DFT results

Formula; System; Theory; Remark; ΔE_ads of the pre-reaction complex (negative when bound) [eV]; ΔE_rxn (separated reactants → separated products) [eV]; ΔE from infinitely separated reactants to infinitely separated products for the best of the sites tested [eV]; Energy change on going from infinitely separated reactants to surface-bound products, before any desorb [eV]; Energy required to desorb the gaseous product [eV]
(101) surface of α-cristobalite SiO2 with 4.9 Q³ silanols per nm²; reaction O-H* + Ta(NtBu)(NEtMe)3 → O-Ta(NtBu)(NEtMe)2* + HNEtMe (first ligand exchange), 1.63 nm² supercell; rev-vdW-DF2//r²SCAN+rVV10; not checked against measurements; -1.12; -1.35; -1.56; -1.73; 0.38